Simulation summary

Compound & System & Functional & Remark & Result \\
\hline
c-silicon & zirconium in an interstitial position (Zr$_{i}$), charge 0, spin 1, about C3v symmetry, nucleus: Si with 4 Si at 2.33 to 2.35 Å, 4.54 Å from the atom with the most spin, mean of 6 alike & HSE06 hybrid DFT & the ground state is unsure; not fully relaxed; the isotropic part lacks core polarization & weakest principal silicon-29 hyperfine coupling -8.85 MHz; intermediate-magnitude principal value of the ²⁹Si hyperfine tensor -8.90 MHz; ²⁹Si principal hyperfine coupling constant of largest magnitude -9.28 MHz \\
single Cu adatom on Ir-substituted Ru(0001) (Ir in 1/4 of the top layer) & - & RPBE & the same calculation in r2SCAN+rVV10 missed its lab check on metal adatoms; the added element's arrangement is assumed & adsorption energy referenced to the isolated gas-phase atom (negative if bound) -2.772 eV \\
gaseous POCl & name: chlorooxophosphorus & ωB97M-V without VV10//ωB97X-D3(BJ) & not checked against measurements & mean electronic polarisability at zero frequency 6.14 Å3 \\
interstitial oxygen near the interface between amorphous SiO$_2$ and the underlying amorphous InGaZnO$_4$ & 2.9 Å into the amorphous InGaZnO4 from interface 2, bonded to 2 O + 1 Zn at charge +2, bonded to 1 In + 1 Si + 2 Zn at charge -2 & HISS & one site in one model; a metastable level in HSE06; the glass itself may hold the carrier; its depth differs with its charge; the same calculation in HSE06 missed its lab check & E(0/-1) − E$_V$, with E$_V$ of amorphous InGaZnO$_4$ 2.89 eV \\
gas-phase dissociative ionization e⁻ + Si(O)Me → SiO + CH3⁺ + 2 e⁻ & - & CCSD(T)//ωB97X-D3(BJ) & not checked against measurements & minimum energy thermochemically required for the reaction at 0 K 10.68 eV \\
antipolar Pbca HfO$_2$ (201) slab in vacuum (12 cation layers) & pristine surface, indexed using lattice parameters 10.0, 5.2 and 5.0 Å & one-shot HSE06 on r2SCAN+rVV10 orbitals and geometries & not checked against measurements; the k-mesh can miss a band edge & average ionization potential of the two surfaces 6.89 eV; electron affinity referenced to the mean vacuum level of the two surfaces 1.55 eV; calculated bandgap (counting any surface states) 5.3 eV \\
amorphous InGaZnO4 of low density (5.24 g/cm³) & Ga atom (bonded to 4 O; 3.37 Å from the defect) at an O vacancy holding one H (charge -1; as H on metal; the missing O was bonded to 2 In and 2 Zn; nearest metals Zn at 2.1 Å, In at 2.2 Å, In at 2.3 Å, Zn at 2.3 Å and Ga at 3.4 Å) & r2SCAN meta-GGA & such values missed their lab check; a learned potential made the glass; it may ionize in a larger cell; metals trap two of the electrons, and in HSE06 such forms are almost never as stable as charge +1 & ⁷¹Ga quadrupolar coupling constant C_Q 17.1 MHz; η$_Q$ 0.29 \\
one Nb atom on free-standing monolayer 1H-MoS2 with two neighbouring empty S columns & at the transition state for passing through & r2SCAN+rVV10 & - & atom-to-midplane distance of the sheet 0.62 Å; q$_{Bader}$(Nb) 1.17 e; Nb magnetic moment (Hirshfeld) 0.02 μB; total magnetic moment 1 μB; shortest niobium–molybdenum distance 2.30 Å; shortest niobium–sulfur distance 2.50 Å \\